DFT results

Q: What does r2SCAN meta-GGA give for phi-AgIn2 (I4/mcm)?
A: The room-temperature resistivity is 14 μΩ·cm.

Q: What does DFT (PBEsol) give for TiAg (P4/nmm) (on the lattice of TiCd)?
A: The room-temperature resistivity is 34 μΩ·cm.

Task: estimate the DFT (PBEsol) result for Nb2CP MAX phase.
Answer: room-temperature resistivity 16 μΩ·cm

Q: What does DFT (PBEsol) give for hexagonal nickel monoaluminide (NiAl) (P-6m2, hexagonal)?
A: The room-temperature resistivity is 5 μΩ·cm.
Experimentally, NiAl (CsCl structure, Pm-3m) has a resistivity of 9.8 μΩ cm (298 K).

Task: estimate the r2SCAN meta-GGA result for Cu3Au-type Ir3Nb.
Answer: room-temperature resistivity 8 μΩ·cm

Task: estimate the DFT (PBEsol) result for tetragonal NiZr2 (I4/mcm, tetragonal) (ε_[100] = +2.4%, uniaxial).
Answer: room-temperature resistivity 75 μΩ·cm

Q: What does DFT (PBEsol) give for hexagonal RhRu3 (P-6m2, hexagonal)?
A: The room-temperature resistivity is 8 μΩ·cm.

Task: estimate the DFT (PBEsol) result for iridium (Ir).
Answer: room-temperature resistivity 4 μΩ·cm
As measured, it has a resistivity of 5.3 μΩ cm (293 K).

Task: estimate the r2SCAN meta-GGA result for cubic MoRu3 (Pm-3m, cubic).
Answer: room-temperature resistivity 12 μΩ·cm

Task: estimate the r2SCAN meta-GGA result for tetragonal Al3Cu (I4/mmm, tetragonal).
Answer: room-temperature resistivity 4 μΩ·cm

Task: estimate the r2SCAN meta-GGA result for antiperovskite La3AlN (Pm-3m) (on the lattice of La3InN).
Answer: room-temperature resistivity 43 μΩ·cm

Q: What does r2SCAN meta-GGA give for trigonal NbHfCN (P3m1, trigonal)?
A: The room-temperature resistivity is 26 μΩ·cm.